Sc5In4Al (P4/mmm) | DFT (r2SCAN) | computed bandgap energy 0.0 eV
Cs2RbPaS4 (P2/m) | hybrid DFT (HSE06) | computed bandgap energy 2.7 eV
KLiThSe3 (Cmcm) | r2SCAN+rVV10 | computed bandgap energy 2.8 eV
Sr3LaBi4Cu2O12 (P1) | r2SCAN+rVV10 | computed bandgap energy 0.0 eV